Simulation summary

r2SCAN predicts that FeIr₂Pt in C2/m has a volume per atom of 14.1 Å³/atom.
r²SCAN+rVV10 gives CsTlB₂I₈ in R-3 an average partial charge on cesium by Bader partitioning of 0.83 e, an average partial charge on thallium by Bader partitioning of 0.62 e, an average partial charge on boron by Bader partitioning of 0.56 e and an average partial charge on iodine by Bader partitioning of -0.32 e.
r²SCAN+rVV10 predicts that Bi2Te3 in Pnma has an average Bader volume per Bi atom of 28.4 Å3 and an average Bader volume per Te atom of 39.6 Å3.
r2SCAN gives YPt₂Ag in I4/mmm a real dielectric function ε_1(633 nm) of 3.5 and a dielectric loss factor ε″ at 633 nm wavelength of 26.
r2SCAN predicts that Hf₃Ni₆P₅ in Pmmn has an average Bader volume per Hf atom of 12.7 Å3, an average Bader volume per Ni atom of 11.0 Å3 and an average Bader volume per P atom of 15.5 Å3.
r²SCAN+rVV10 predicts that Y₆GeTe₅ in C2/m (remark: metallic, and in good metals electrons carry most of the heat) has a ratio of bulk modulus to shear modulus of 1.83, a v_l of 4.32 km s⁻¹, a transverse sound velocity of 2.43 km s⁻¹, an average sound velocity of 2.71 km s⁻¹, a Debye characteristic temperature of 264 K and an amorphous limit of the lattice thermal conductivity of 0.55 W m⁻¹ K⁻¹.
r2SCAN gives ScZr₃ in Imm2 an electronic density of states at the Fermi level N(E_F) of 0.77 per eV per atom.
r2SCAN gives GdSi2 in P6/mmm a volume per atom of 19.3 Å³/atom.